Computed values

We ran DFT-PBE on C5PbSi4 in R3m, rhombohedral (under biaxial strain of -2.4% in the (0001) plane) and found that its strain perpendicular to the (0001) plane is 0.599 %. When siderite (iron carbonate) (under biaxial strain of +1.6% in the (0001) plane) is calculated with DFT-PBEsol, the strain perpendicular to the (0001) plane is -1.939 %. When HfS4Sn in P-3m1, trigonal (under biaxial strain of +0.8% in the (0001) plane) is calculated with PBE+D3(BJ), the strain perpendicular to the (0001) plane is -0.450 %. We ran DFT-PBE on MgO5Zn4 in R3m, rhombohedral (under biaxial strain of -0.75% in the (0001) plane) and found that its strain perpendicular to the (0001) plane is 0.516 %. We ran DFT-PBEsol on zinc silicon nitride in R3m, rhombohedral (under biaxial strain of +1.2% in the (0001) plane) and found that its strain perpendicular to the (0001) plane is -0.616 %. We ran DFT-PBEsol on InGa3O6 in R3 (+2.4% biaxial strain in the (0001) plane) and found that its strain perpendicular to the (0001) plane is -1.899 %. We ran PBE+D3(BJ) on MoReS3Te in P3m1 (-0.5% biaxial strain in the (0001) plane) and found that its strain perpendicular to the (0001) plane is 0.285 %. When Ga8S3Se5 in P3m1, trigonal (under biaxial strain of -3% in the (0001) plane) is calculated with PBE+D3(BJ), the strain perpendicular to the (0001) plane is 1.750 %. We ran DFT (LDA) on hexagonal copper(II) selenide (under biaxial strain of +1.2% in the (0001) plane) and found that its strain perpendicular to the (0001) plane is -0.514 %. We ran DFT-PBE on CuPt-type As2GaIn (under biaxial strain of +0.8% in the (0001) plane) and found that its strain perpendicular to the (0001) plane is -0.391 %. When MoVSSe3 in P3m1 (-1% biaxial strain in the (0001) plane) is calculated with PBE+D3(BJ), the strain perpendicular to the (0001) plane is 0.537 %. We ran PBE+D3(BJ) on BrNTa in P-3m1, trigonal (under biaxial strain of +4.5% in the (0001) plane) and found that its strain perpendicular to the (0001) plane is -3.138 %. We ran DFT-PBEsol on AlO3V in R-3, rhombohedral (under biaxial strain of -1.5% in the (0001) plane) and found that its strain perpendicular to the (0001) plane is 1.225 %. When Ge3La2Ni4Zn3 in P6/mmm, hexagonal (under biaxial strain of +1.2% in the (0001) plane) is calculated with DFT-PBEsol, the strain perpendicular to the (0001) plane is -1.130 %. When beta-gallium(II) sulfide in P6_3/mmc, hexagonal (under biaxial strain of +1.6% in the (0001) plane) is calculated with PBE+D3(BJ), the strain perpendicular to the (0001) plane is -0.849 %. We ran DFT-PBEsol on nitratine (sodium nitrate) in R-3c, rhombohedral (under biaxial strain of +1.5% in the (0001) plane) and found that its strain perpendicular to the (0001) plane is -1.672 %.